As₃GaIn₄Sb₂ (R3m), (112̄0) facet, 8.7 Å slab / HSE12+SOC (remark: doubtful: it includes the strain energy of another functional's geometry) / specific surface energy: 0.42 J m⁻²